Calculated properties

HSE06 run on Cd2Pb3S3Te2 (R3m) finished: lattice constant a = 4.242 Å, lattice constant c = 51.83 Å, density = 7.388 g/cm³, mean distance to the nearest neighbour = 2.939 Å
PBEsol run on O3-NaCoO2 (R-3m), -2% biaxial strain in the (0001) plane finished: lattice constant a = 2.833 Å, lattice constant c = 15.67 Å, density = 5.212 g/cm³, mean distance to the nearest neighbour = 2.009 Å, shortest distance from O to its first shell of neighbours = 1.909 Å, longest distance from O to its first shell of neighbours = 1.909 Å [experimental value: unstrained NaCoO2 (rhombohedral, ABCABC oxygen packing, R-3m): a = 2.88, c = 15.58 Å (powder)]
r²SCAN run on ZrAuIn2 (P4/mmm) finished: lattice constant a = 4.405 Å, lattice constant c = 4.240 Å, density = 10.45 g/cm³, mean distance to the nearest neighbour = 3.057 Å
r2SCAN+rVV10 run on CHgP2 (P21/c) finished: lattice constant a = 6.073 Å, lattice constant b = 7.490 Å, lattice constant c = 7.992 Å, density = 5.045 g/cm³, mean distance to the nearest neighbour = 1.834 Å, β of the conventional cell = 96.16 °
HSE06 run on BaS3Sn (R-3c) finished: lattice constant a = 7.235 Å, lattice constant c = 16.62 Å, density = 4.657 g/cm³, mean distance to the nearest neighbour = 2.667 Å, mean distance from Sn to its 6 nearest neighbours = 2.561 Å [experimental value: BaS3Sn (monoclinic): density 4.14 g/cm³ (experimental)]
PBEsol run on CaGa4O10Pb3 (P1) finished: lattice constant a = 5.585 Å, lattice constant b = 5.739 Å, lattice constant c = 8.393 Å, density = 7.680 g/cm³, mean distance to the nearest neighbour = 2.020 Å
r²SCAN run on AlBN2 (R3m), pressurized to 3 GPa finished: lattice constant a = 2.836 Å, lattice constant c = 27.81 Å, density = 3.384 g/cm³, mean distance to the nearest neighbour = 1.648 Å, shortest distance from N to its first shell of neighbours = 1.516 Å, longest distance from N to its first shell of neighbours = 1.868 Å
r²SCAN run on cubic BaF2, starting from the CaF2 prototype finished: lattice constant a = 6.187 Å, density = 4.917 g/cm³, mean distance to the nearest neighbour = 2.679 Å, shortest distance from Ba to another atom = 2.679 Å [experimental value: a = 6.2 Å (fluorite type), density 4.83 g/cm³ (cubic, 298 K)]